DFT results

Task: estimate the MS2 result for ZnNiAuSr in R3m (remark: doubtful: it includes the strain energy of another functional's geometry).
Answer: heat of formation -0.24 eV/atom

Q: What does HSE06+D3(BJ) give for ordered VSe0.25S1.75 in R3m?
A: The heat of formation is -1.07 eV/atom.

Task: estimate the MACE-MPA-0 (machine-learned potential) result for CuBaBSe3 in C2/m.
Answer: heat of formation -0.75 eV/atom

Q: What does vdW-DF-C09 give for GaLaGe in P6/mmm (remark: doubtful: it includes the strain energy of another functional's geometry)?
A: The heat of formation is -0.74 eV/atom.

Q: What does r2SCAN meta-GGA give for LaCaTeSe in R3m?
A: The heat of formation is -2.03 eV/atom.

Q: What does r2SCAN meta-GGA give for Sn3FeCo2 in Cmmm (remark: not the ground state; doubtful: it relaxed to a cell whose proportions differ from the given one's by over 8%)?
A: The heat of formation is 0.06 eV/atom.

Q: What does r2SCAN meta-GGA give for Ga2AuZr in P4/mmm?
A: The heat of formation is -0.56 eV/atom.

Task: estimate the r2SCAN meta-GGA result for GaIrTiBa in F-43m.
Answer: heat of formation 0.09 eV/atom